Calculated properties

1. SrAg2GaAl (Imm2): r2SCAN mass per unit volume 6.006 g/cm^3, nearest-neighbor distance averaged over all atoms 2.759 Å, a-axis lattice constant 4.438 Å, lattice parameter b 4.556 Å, cell parameter along the c axis 10.94 Å, average distance from the Al site to its 4 nearest neighbors 2.668 Å